Sr3MgGeN4 [Pnna] by DFT (r2SCAN) → root-mean-square displacement of Sr along one axis at 298 K 0.088 angstrom, root-mean-square displacement of Mg along one axis at 298 K 0.077 angstrom, root-mean-square displacement of Ge along one axis at 298 K 0.068 angstrom, root-mean-square displacement of N along one axis at 298 K 0.088 angstrom
ScKTeSe [#160] by r2SCAN+rVV10 → root-mean-square displacement of K along one axis at 298 K 0.128 angstrom, root-mean-square displacement of Sc along one axis at 298 K 0.100 angstrom, root-mean-square displacement of Te along one axis at 298 K 0.096 angstrom, root-mean-square displacement of Se along one axis at 298 K 0.097 angstrom
CaIrO3-type CoNaF₃ by r2SCAN+U → root-mean-square displacement of Na along one axis at 298 K 0.126 angstrom, root-mean-square displacement of Co along one axis at 298 K 0.086 angstrom, root-mean-square displacement of F along one axis at 298 K 0.105 angstrom
PtCu₄O₅ [#10] by DFT (r2SCAN) → root-mean-square displacement of Cu along one axis at 298 K 0.078 angstrom, root-mean-square displacement of Pt along one axis at 298 K 0.067 angstrom, root-mean-square displacement of O along one axis at 298 K 0.082 angstrom
Co2TiGa [Fm-3m] by DFT (r2SCAN) → root-mean-square displacement of Co along one axis at 298 K 0.063 angstrom, root-mean-square displacement of Ti along one axis at 298 K 0.059 angstrom, root-mean-square displacement of Ga along one axis at 298 K 0.063 angstrom
PdBaF₄ [#140] by DFT (r2SCAN) → root-mean-square displacement of Ba along one axis at 298 K 0.111 angstrom, root-mean-square displacement of Pd along one axis at 298 K 0.103 angstrom, root-mean-square displacement of F along one axis at 298 K 0.145 angstrom
TlHoSe2 [R-3m] by r2SCAN+rVV10 → root-mean-square displacement of Tl along one axis at 298 K 0.148 angstrom, root-mean-square displacement of Ho along one axis at 298 K 0.093 angstrom, root-mean-square displacement of Se along one axis at 298 K 0.096 angstrom
MgAl2TeO6 [C2/c] by DFT (r2SCAN) → root-mean-square displacement of Mg along one axis at 298 K 0.080 angstrom, root-mean-square displacement of Al along one axis at 298 K 0.067 angstrom, root-mean-square displacement of Te along one axis at 298 K 0.064 angstrom, root-mean-square displacement of O along one axis at 298 K 0.080 angstrom
In₂SbAs [#122] by r2SCAN+rVV10 → root-mean-square displacement of In along one axis at 298 K 0.120 angstrom, root-mean-square displacement of Sb along one axis at 298 K 0.111 angstrom, root-mean-square displacement of As along one axis at 298 K 0.108 angstrom
CuAlTe2 [I-42d] by r2SCAN+rVV10 → root-mean-square displacement of Cu along one axis at 298 K 0.127 angstrom, root-mean-square displacement of Al along one axis at 298 K 0.105 angstrom, root-mean-square displacement of Te along one axis at 298 K 0.100 angstrom
defect chalcopyrite mercury gallium telluride by r2SCAN+rVV10 → root-mean-square displacement of Hg along one axis at 298 K 0.148 angstrom, root-mean-square displacement of Ga along one axis at 298 K 0.121 angstrom, root-mean-square displacement of Te along one axis at 298 K 0.118 angstrom
RhSbS4 [C2/m] by r2SCAN+rVV10 → root-mean-square displacement of Rh along one axis at 298 K 0.069 angstrom, root-mean-square displacement of Sb along one axis at 298 K 0.081 angstrom, root-mean-square displacement of S along one axis at 298 K 0.083 angstrom
AlScZnO₄ [#74] by DFT (r2SCAN) → root-mean-square displacement of Zn along one axis at 298 K 0.072 angstrom, root-mean-square displacement of Sc along one axis at 298 K 0.065 angstrom, root-mean-square displacement of Al along one axis at 298 K 0.063 angstrom, root-mean-square displacement of O along one axis at 298 K 0.066 angstrom
Ac₂SiI₂ [#166] by r2SCAN+rVV10 → root-mean-square displacement of Ac along one axis at 298 K 0.097 angstrom, root-mean-square displacement of Si along one axis at 298 K 0.099 angstrom, root-mean-square displacement of I along one axis at 298 K 0.126 angstrom
NiSiSe₃ [#12] by r2SCAN+rVV10 → root-mean-square displacement of Ni along one axis at 298 K 0.116 angstrom, root-mean-square displacement of Si along one axis at 298 K 0.117 angstrom, root-mean-square displacement of Se along one axis at 298 K 0.122 angstrom
MgB₁₂C₂ [#15] by DFT (r2SCAN) → root-mean-square displacement of Mg along one axis at 298 K 0.076 angstrom, root-mean-square displacement of B along one axis at 298 K 0.055 angstrom, root-mean-square displacement of C along one axis at 298 K 0.052 angstrom
BiCuYb [#186] by DFT (r2SCAN) → root-mean-square displacement of Yb along one axis at 298 K 0.104 angstrom, root-mean-square displacement of Cu along one axis at 298 K 0.139 angstrom, root-mean-square displacement of Bi along one axis at 298 K 0.091 angstrom
CdLu₂S₄ [#227] by DFT (r2SCAN) → root-mean-square displacement of Lu along one axis at 298 K 0.095 angstrom, root-mean-square displacement of Cd along one axis at 298 K 0.106 angstrom, root-mean-square displacement of S along one axis at 298 K 0.095 angstrom
Co₂KSe₂ [#139] by DFT (r2SCAN) → root-mean-square displacement of K along one axis at 298 K 0.144 angstrom, root-mean-square displacement of Co along one axis at 298 K 0.105 angstrom, root-mean-square displacement of Se along one axis at 298 K 0.101 angstrom
InPtSr₂O₆ [#14] by DFT (r2SCAN) → root-mean-square displacement of Sr along one axis at 298 K 0.087 angstrom, root-mean-square displacement of Pt along one axis at 298 K 0.054 angstrom, root-mean-square displacement of In along one axis at 298 K 0.064 angstrom, root-mean-square displacement of O along one axis at 298 K 0.093 angstrom
AlScSr₂S₅ [#36] by DFT (r2SCAN) → root-mean-square displacement of Sr along one axis at 298 K 0.106 angstrom, root-mean-square displacement of Sc along one axis at 298 K 0.091 angstrom, root-mean-square displacement of Al along one axis at 298 K 0.094 angstrom, root-mean-square displacement of S along one axis at 298 K 0.096 angstrom
brannerite-type magnesium metavanadate by r2SCAN+rVV10 → root-mean-square displacement of Mg along one axis at 298 K 0.090 angstrom, root-mean-square displacement of V along one axis at 298 K 0.081 angstrom, root-mean-square displacement of O along one axis at 298 K 0.103 angstrom
A15 SnZr₃ by DFT (r2SCAN) → root-mean-square displacement of Zr along one axis at 298 K 0.092 angstrom, root-mean-square displacement of Sn along one axis at 298 K 0.086 angstrom
Zr2Pt2AlSb [I-42d] by DFT (r2SCAN) → root-mean-square displacement of Zr along one axis at 298 K 0.063 angstrom, root-mean-square displacement of Pt along one axis at 298 K 0.065 angstrom, root-mean-square displacement of Al along one axis at 298 K 0.075 angstrom, root-mean-square displacement of Sb along one axis at 298 K 0.066 angstrom
Zn(NH3)CO3 [Pna21] by r2SCAN+rVV10 → root-mean-square displacement of Zn along one axis at 298 K 0.143 angstrom, root-mean-square displacement of C along one axis at 298 K 0.130 angstrom, root-mean-square displacement of O along one axis at 298 K 0.158 angstrom, root-mean-square displacement of N along one axis at 298 K 0.164 angstrom, root-mean-square displacement of H along one axis at 298 K 0.236 angstrom
fluorite-type Sn₂Pt by DFT (r2SCAN) → root-mean-square displacement of Pt along one axis at 298 K 0.093 angstrom, root-mean-square displacement of Sn along one axis at 298 K 0.087 angstrom
zinc hexafluoroarsenate (Zn(AsF₆)₂) [#2] by r2SCAN+rVV10 → root-mean-square displacement of Zn along one axis at 298 K 0.112 angstrom, root-mean-square displacement of As along one axis at 298 K 0.103 angstrom, root-mean-square displacement of F along one axis at 298 K 0.133 angstrom
K2Ti(IO3)6 [R-3] by DFT (r2SCAN) → root-mean-square displacement of K along one axis at 298 K 0.144 angstrom, root-mean-square displacement of Ti along one axis at 298 K 0.102 angstrom, root-mean-square displacement of I along one axis at 298 K 0.098 angstrom, root-mean-square displacement of O along one axis at 298 K 0.127 angstrom
Al₂Zn₂Ca [#139] by DFT (r2SCAN) → root-mean-square displacement of Ca along one axis at 298 K 0.097 angstrom, root-mean-square displacement of Zn along one axis at 298 K 0.093 angstrom, root-mean-square displacement of Al along one axis at 298 K 0.091 angstrom
C₂H₃O₇PU [#14] by r2SCAN+rVV10 → root-mean-square displacement of U along one axis at 298 K 0.092 angstrom, root-mean-square displacement of H along one axis at 298 K 0.192 angstrom, root-mean-square displacement of C along one axis at 298 K 0.121 angstrom, root-mean-square displacement of P along one axis at 298 K 0.090 angstrom, root-mean-square displacement of O along one axis at 298 K 0.131 angstrom
In₂BaO₄ [#11] by DFT (r2SCAN) → root-mean-square displacement of Ba along one axis at 298 K 0.086 angstrom, root-mean-square displacement of In along one axis at 298 K 0.069 angstrom, root-mean-square displacement of O along one axis at 298 K 0.084 angstrom
Ba₃Se₂S [#71] by r2SCAN+rVV10 → root-mean-square displacement of Ba along one axis at 298 K 0.102 angstrom, root-mean-square displacement of Se along one axis at 298 K 0.104 angstrom, root-mean-square displacement of S along one axis at 298 K 0.108 angstrom